Simulation summary

reaction MoH2Cp2* + H* → MoHCp2* + H2* on Mo/Si-terminated tetragonal MoSi2(110) by harmonic transition-state theory on optB88-vdW//rev-vdW-DF2 (remark: the same calculation in rev-vdW-DF2 missed its lab check on barriers) → log10 of the forward rate constant in s⁻¹ at 200 °C, per site at unit coverages 7.7, log10 of the forward rate constant in s⁻¹ at 300 °C, per site at unit coverages 8.5, log10 of the forward rate constant in s⁻¹ at 400 °C, per site at unit coverages 9.1, 300 °C reverse rate constant per site at unit coverages, log10(k/s⁻¹) 10.9
H_i near the SiO2/Si0.75Ge0.25(110) interface, Si0.75Ge0.25 coherently strained to Si, 0.4 Å into the amorphous SiO2 from interface 1, bonded to 1 Si at charge +1, bonded to 1 Si at charge -1, Fermi level at the VBM of Si0.75Ge0.25, against H2 molecules by HISS (remark: one site in one model; its rebonding leaves an atom further out short of a bond; not checked against measurements) → E^f (q = -1) 1.86 eV
HfZrO4 (Pc), S on O's site, polar orthorhombic phase, Hf and Zr in alternate (001) planes, charge -1, spin 1/2, on the O site with 1 Hf and 2 Zr at a mean 2.11 Å, about C1 symmetry, nucleus: Zr with 6 O at 2.10 to 2.38 Å and 1 S at 2.37 Å, with the most spin by hybrid DFT (HSE06) (remark: hardly checked against measurements for such a metal; the orbital term is left out, and may be large; the isotropic part lacks core polarization) → axial hyperfine parameter b of ⁹¹Zr (defined by A∥ = a + 2b) 11.3 MHz
an O vacancy with added S near the interface of amorphous Al2O3 on amorphous InGaZn4O7, 0.1 Å into the amorphous Al2O3 from interface 1 by TASK (remark: one site in one model; one charge is only metastable; the glass itself may hold the carrier; the defect moves or rebonds away from this site; its depth differs with its charge; the same calculation in HSE06 missed its lab check) → ε(+6/+4) − E_VBM, a-InGaZn4O7 0.00 eV, ε(+6/+2) − E_VBM, a-InGaZn4O7 -0.17 eV
wurtzite gallium nitride, complex of a Mn atom occupying a Ga lattice site and F in an interstitial position (Mn(Ga)–F(i)), charge -1, spin 2, about Cs symmetry, nucleus: Ga with 4 N at 1.94 to 1.96 Å, 3.2 Å from the atom with the most spin by PBEsol on HSE06 geometries → e²qQ/h for ⁶⁹Ga -4.24 MHz, spin-up minus spin-down electron count in the atom's Voronoi cell 0.010 electrons
electrode reaction [CuF2(H2O)4]⁺ + e⁻ = [CuF2(H2O)4] in aqueous solution by r2SCAN-D4/SMD//B3LYP-D4 with 12 explicit outer waters (remark: the method's mean absolute error on like measurements is 0.30 V; a species often fell apart among outer waters; a structure keeps a stray imaginary mode) → standard potential E° vs. SHE 1.61 V
reaction Ti(N(CH3)2)3(Cp)* → Ti(N(CH3)2)2(Cp)* + N(CH3)2* on Si-terminated C54-TiSi2(111) precovered with 17.6 Ti per nm², 1.82 nm² cell by RPBE//rev-vdW-DF2 (remark: the surface itself rearranges) → Ea,app (from the gas-phase reactant) -0.24 eV
a-In-Ga-O (cation ratio In:Ga = 1:2), In atom (with a share of the trapped electrons; neighbours O at 2.14, 2.23, 2.25 and 2.30 Å; nearest metal Ga at 2.77 Å; 2.23 Å from the defect) at an O vacancy holding one H (charge -1; as H on metal; the missing O was bonded to 3 Ga; nearest metals Ga at 1.6 Å, In at 2.2 Å, Ga at 2.3 Å, Ga at 2.9 Å and Ga at 3.4 Å) by LAK ΔSCF on r2SCAN geometries (remark: not checked against measurements; a learned potential made the glass; metals trap two of the electrons, and in HSE06 such forms are almost never as stable as charge +1; without the cell's charged background, about 0.2 eV higher per unit of positive charge) → In 3d XPS binding energy shift vs. the mean over In atoms in the defect-free film -0.52 eV
cubic hafnium carbide (HfC) (Fm-3m), Ir atom occupying a Hf lattice site (IrHf), rich limits set by the pure elements or spontaneous vacancies, ignoring other compounds by DFT (r2SCAN) (remark: not checked against measurements) → heat of solution of bulk iridium at the Hf-rich limit 3.82 eV, heat of solution of bulk iridium at the C-rich limit 2.38 eV
α-cristobalite SiO2(101) with 4.9 F atoms per nm², ligand transfer F* + CCl4 → Cl* + CFCl3, which hands Cl to a top Si atom (originally bonded to 3 O and 1 F), 1.63 nm² cell by HSE06-D3(BJ)//r2SCAN+rVV10 with a CCSD(T) cluster correction (remark: not checked against measurements) → E_ads before reaction (negative = bound) -0.36 eV, reaction energy ΔE = E(separated products) − E(separated reactants) 0.41 eV, energy change from the separated reactants to the products as adsorbed, desorption not included 0.07 eV, product desorption energy 0.34 eV
bare β-Mo2N(001), ordered monolayer of the thiol C6H6S (R-SH → RS* + ½ H2, R = phenyl), 3.69 molecules per nm², 2 per cell by r2SCAN+rVV10 on rev-vdW-DF2 geometries (remark: not checked against measurements; r2SCAN+rVV10's magnetism here may be an artefact) → work function of the bare surface 3.80 eV
MeOH adsorbed on TiN(111), with a full layer of F in the places of the next N, coverage 1.08 per nm², intact by r2SCAN+rVV10 (remark: an idealized termination) → surface deformation energy 0.03 eV, adsorbate distortion energy 0.00 eV, interaction energy of the deformed adsorbate and surface -0.27 eV, dispersion component of the adsorption energy from the nonlocal correlation functional -0.16 eV, ΔZPE of adsorption 0.03 eV, highest harmonic vibrational frequency of the adsorbate 3817 cm-1
the reaction Ta(Cp)* → Ta* + (Cp)* on Si-terminated TaSi2(10-12) precovered with 15.7 Si per nm², 1.53 nm² cell by rev-vdW-DF2 (remark: the layer has a lower arrangement that the search missed; the layer is metastable; DFT didn't follow the whole path) → length of the breaking Ta-C bond in the transition state 2.55 Å, magnitude of the TS imaginary frequency with the slab atoms held fixed 148 cm-1, Bader charge on the adsorbate in the transition state (net) 0.45 e, ZPE(TS) − ZPE(reactant state) -0.10 eV
amorphous 2:1:2 indium-gallium-zinc oxide, Zn atom (neighbours O at 1.95, 1.95, 2.01 and 2.08 Å; nearest metal Zn at 3.18 Å; 2.48 Å from the defect) at interstitial H (charge +1; as a hydroxyl; nearest metals Zn at 2.5 Å, Zn at 2.5 Å, Ga at 2.5 Å, In at 2.7 Å and In at 3.2 Å) by HSE06 on r2SCAN geometries (remark: such values missed their lab check; a learned potential made the glass) → ⁶⁷Zn NQCC (C_Q) -23.1 MHz, EFG tensor asymmetry 0.40
Hf0.5Zr0.5O2/SiO2 on Si(001), Zr atom (bonded to 6 O at 1.94 to 2.64 Å; 4.2 Å from the defect's centre; 4.7 Å into the amorphous Hf0.5Zr0.5O2 from the SiO2/Hf0.5Zr0.5O2 interface nearest the channel's upper face) at interstitial H (charge +1; 1.4 Å into the amorphous Hf0.5Zr0.5O2 from the SiO2/Hf0.5Zr0.5O2 interface nearest the channel's lower face) in a stack by r2SCAN ΔSCF on HSE06 geometries (remark: atoms' shifts narrowly missed their lab check; one small model of the interface; without the defect, a final state kept from drawing electrons into an empty level; a final state kept from drawing electrons into an empty level) → change in the same atom's Zr 3d binding energy on introducing the defect -0.22 eV
Ta-site Mg in amorphous Ta39Al14N47, mean over sites by PBEsol on r2SCAN geometries (remark: not checked against measurements; a learned potential made the glass; other atoms move most in some hops; sites were chosen for an easy hop of the host's atom) → migration energy for exchange with a neighbouring Ta vacancy 0.44 eV, relative activation energy for vacancy hopping vs Ta (barrier difference less binding) -1.15 eV